DFT results

| Crystal | System | Theory | Strain energy [meV atom⁻¹] | σ_uniaxial (tensile > 0) [GPa] |
|---|---|---|---|---|
| cubic perovskite STO | uniaxial strain ε = +1% along [001] | PET-OMAD-S (machine-learned potential) | 0.987 | 2.670 |